Calculated properties

Crystal	Symmetry	Method	Result
FeMn₂Pt₅	Cmmm, No. 65	DFT-r2SCAN	absolute local spin moment on Mn including SOC 4.01 Bohr magnetons; absolute local spin moment on Fe including SOC 3.45 Bohr magnetons; total spin magnetic moment with spin-orbit coupling 4.48 μB per formula unit
Gd₂O₇Pb₂ pyrochlore	-	DFT-r2SCAN	absolute local spin moment on Gd including SOC 6.85 Bohr magnetons
RbHg2UI6	R-3	r2SCAN+U	absolute local spin moment on U including SOC 1.42 Bohr magnetons
Br₆CoCs₂Pb	C2/m, No. 12	r2SCAN+U+rVV10	absolute local spin moment on Co including SOC 2.68 Bohr magnetons
CaCrLaO₆Sn	Pc, No. 7	r2SCAN+U	absolute local spin moment on Cr including SOC 2.43 Bohr magnetons; total spin magnetic moment with spin-orbit coupling 3.00 μB per formula unit
Ag2MnSbS4	Pmn21	DFT-r2SCAN	absolute local spin moment on Mn including SOC 3.92 Bohr magnetons; total spin magnetic moment with spin-orbit coupling 4.00 μB per formula unit
Bi₂PuS₆Tl₃	C2/m, No. 12	r2SCAN+rVV10	absolute local spin moment on Pu including SOC 4.54 Bohr magnetons
K2TlPu3O12	R-3m	DFT-r2SCAN	absolute local spin moment on Pu including SOC 0.95 Bohr magnetons; total spin magnetic moment with spin-orbit coupling 0.96 μB per formula unit
Al₂Hf₂Ir₂MgMn	P4̄m2, No. 115	DFT-r2SCAN	absolute local spin moment on Mn including SOC 3.83 Bohr magnetons
BiGeO₆Rh	P3̄1c, No. 163	DFT-r2SCAN	absolute local spin moment on Rh including SOC 0.72 Bohr magnetons
Mn2Pt5Zn	Pbam	DFT-r2SCAN	absolute local spin moment on Mn including SOC 4.04 Bohr magnetons; absolute local spin moment on Pt including SOC 0.16 Bohr magnetons; total spin magnetic moment with spin-orbit coupling 8.83 μB per formula unit
CrIrNi	P2₁/m, No. 11	DFT-r2SCAN	absolute local spin moment on Cr including SOC 2.06 Bohr magnetons